First-principles data

When an Al atom (bonded to 5 O at 1.77 to 1.95 Å; 4.9 Å into the amorphous Al2O3 from the interface) in a stack of o-Hf0.5Zr0.5O2(100) on a-Al2O3 is calculated with r2SCAN ΔSCF on HSE06 geometries (remark: atoms' shifts narrowly missed their lab check; one small model of the interface; the alloy is an ordered stand-in; the frozen core made Al's shifts 12% off in test molecules), the core-level shift (CLS) of Al 2p from its mean binding energy at interior sites of the amorphous Al2O3 is -0.07 eV.

We ran optB88-vdW//rev-vdW-DF2 on the reaction MoO2(CH3C(O)CHC(CH2)O)(acac)* → MoO2(acac)* + CH3C(O)CHC(CH2)O* on Mo(111) (acac: acetylacetonate) (remark: the same calculation in rev-vdW-DF2 missed its lab check) and found that its forward barrier Ea,fwd, referenced to the adsorbed reactant is 0.57 eV.

We ran r2SCAN+rVV10 on BH3 on an a-Al2O3 surface with an OH density of 7.2 nm⁻² (coverage 0.90 per nm², intact) (remark: not checked against measurements; one small patch, and a learned potential made the glass; the surface is metastable, as it has a lower form; a bond of the surface opens) and found that its adsorption energy E_ads, with ½ E(B2H6) as the adsorbate reference is -0.64 eV.

We ran PBEsol ΔSCF on r2SCAN+rVV10 geometries on a Mo atom (in F4Mo; bonded to 4 F, and to 2 Si of the surface) of reacted MoF6 (split into F4Mo (on Si and Ti) and 2 × F (on Ti)) on bare C54-TiSi2(001) (coverage 0.64 per nm²) (remark: not checked against measurements; the thin slab distorts; the surface is metastable, as it has a lower form; other products may be lower; less sure for a transition metal in a compound) and found that its EB(Mo 3d5/2) + Φ(adsorbate-free surface) − EB(Mo 3d5/2 of Mo bonded to 6 F in gas-phase MoF6) is -10.06 eV.

When gaseous AsN (name: arsenic mononitride) is calculated with binary-encounter-Bethe (BEB) theory on Hartree-Fock orbitals with an ωB97M-V threshold (remark: not checked against measurements), the electron collisional ionisation rate coefficient in a Maxwellian plasma with kT_e = 2 eV is 1.3e-16 m³/s, the electron collisional ionisation rate coefficient in a Maxwellian plasma with kT_e = 3 eV is 1.2e-15 m³/s, the electron collisional ionisation rate coefficient in a Maxwellian plasma with kT_e = 5 eV is 8e-15 m³/s and the electron collisional ionisation rate coefficient in a Maxwellian plasma with kT_e = 10 eV is 4e-14 m³/s.

When the gas-phase DEA pathway of Ru(CO)4(N2) with Ru(CO)4⁻ as the ionic fragment and N2 as the neutral fragment is calculated with PBE0-D3(BJ)//ωB97X-D3(BJ) (remark: not checked against measurements), the thermochemical threshold at 0 K is -1.56 eV.

When monoclinic (P21/c) Hf0.5Zr0.5O2 with V on 12.5% of the cation sites and N on 6.25% of the anion sites (stress-free, one quasi-random Hf14Zr14V4O60N4 cell) is calculated with HSE06 (remark: not checked against measurements), the shortest cell edge in the pseudocubic setting is 5.114 Å, the intermediate pseudo-cubic cell parameter is 5.128 Å and the max(apc, bpc, cpc) is 5.343 Å.

When an O vacancy with added H near the interface of amorphous SiO2 on amorphous InGaZnO4 (model 2) (1.8 Å into the amorphous SiO2 from interface 2) is calculated with r2SCAN (remark: one site in one model; the passivant doesn't stay bonded at the defect; its depth differs with its charge; not checked against measurements), the binding energy Eb referenced to an isolated H atom, positive for a bound state, for the Fermi level at the valence band maximum of amorphous InGaZnO4 is 3.85 eV and the binding energy with respect to atomic H (positive = exothermic binding) at EF = EV + Eg/2 of amorphous InGaZnO4 is 3.10 eV.